{"formula": "rhombohedral Sb2 Sn1 Te4", "sg": "R-3m, #166", "case": "Sb-site Pt, 1 out of 8", "xc": "DFT (r2SCAN)", "remark": "doubtful: it includes the strain energy of another functional's geometry", "substitution energy E_sub [eV]": 0.53}
{"formula": "hexagonal Ba2 Bi1 Li2 Sb1", "sg": "P-6m2, #187", "xc": "DFT-PBEsol", "elastic stiffness constant C13 [GPa]": 19.92, "elastic stiffness constant C33 [GPa]": 42.43, "elastic stiffness constant C44 [GPa]": 26.80, "ν (Hill average)": 0.195, "isotropic aggregate VP [km s⁻¹]": 3.410, "speed of sound (shear waves, polycrystal) [km s⁻¹]": 2.100}
{"formula": "AsP3", "sg": "R3", "case": "neutral As-on-P antisite, 36-atom cell", "xc": "DFT-PBEsol", "calculated largest energy gap near the Fermi level [eV]": 0.490, "calculated energy of the lowest unoccupied state relative to the highest occupied state [eV]": 0.490}
{"formula": "orthorhombic As2 Ni2 Yb1", "sg": "Fmmm, #69", "xc": "DFT (r2SCAN)", "V/N [Å³/atom]": 15.9}
{"formula": "trigonal titanium disilicide (TiSi2)", "sg": "P3212, #153", "xc": "HISS", "N(E) within ~0.4 eV of EF [states/eV per atom]": 0.289}
{"formula": "rhombohedral F6 Ni1 Rh1", "sg": "R-3, #148", "xc": "HISS", "calculated energy of the lowest unoccupied state relative to the highest occupied state [eV]": 3.092, "maximum atom-resolved spin moment [μ_B]": 1.809}
{"formula": "tetragonal Al1 Ba1 F1 Si1", "sg": "P4/nmm, #129", "case": "neutral Ba-site vacancy, periodic cell with 32 atoms", "xc": "DFT (r2SCAN)", "average nearest-neighbor outward relaxation at the defect site [Å]": 0.270, "maximum host-atom displacement [Å]": 0.270}
{"formula": "Ca2Au2Zn", "case": "(100) film, about 11 Å thick (on the ordered crystal's own axes), with Sr for the outermost Ca", "xc": "DFT-PBEsol", "average nearest-neighbor distance ⟨dNN⟩ [Å]": 2.802, "separation of the outermost nuclei along the surface normal [Å]": 10.34, "nearest-neighbour distance from a substitution site to the rest of the slab [Å]": 3.074}
{"formula": "Ga2 S1 Te1", "case": "Ga-site Cd (next to 1 Ga and 3 Te) in a sheet, 1 out of 18", "xc": "MACE-MPA-0 (machine-learned potential)", "substitution energy E_sub [eV]": 0.85}
{"formula": "tetragonal Cd1 Hg2 S4 Zn1", "sg": "I-42m, #121", "case": "(100) slab, film 8.6 angstroms in thickness", "xc": "HISS+SOC", "electron affinity (EA) [eV]": 5.02}
{"formula": "tetragonal Al1 Rh2 Ta1", "sg": "P4/mmm, #123", "case": "(110) slab, film 4.1 angstroms in thickness", "xc": "DFT-PBEsol", "work function [eV]": 4.53}
{"formula": "orthorhombic Au1 Bi1 O1 S1", "sg": "Cmme, #67", "xc": "v2-sregTM", "N(E) within ~0.4 eV of EF [states/eV per atom]": 0.051}
{"formula": "monoclinic Al3 C3 Hf4 Nb2", "sg": "C2/c, #15", "case": "Al-site In (site 2 of 2), 1 out of 6", "xc": "DFT (r2SCAN)", "N(E) within ~0.4 eV of EF [states/eV per atom]": 0.329}
{"formula": "trigonal F6 K1 Mn1 V1", "sg": "P312, #149", "case": "(11-20) slab, film 5.5 angstroms in thickness", "xc": "DFT-PBEsol", "IP [eV]": 3.90}
{"formula": "cubic Au2 Hf1 In1", "sg": "Fm-3m, #225", "xc": "SCAN+rVV10", "N(E) within ~0.4 eV of EF [states/eV per atom]": 0.293}
{"formula": "orthorhombic Hf2 In3 Mg1", "sg": "Cmmm, #65", "xc": "PET-OMAD-S (machine-learned potential)", "V/N [Å³/atom]": 20.9}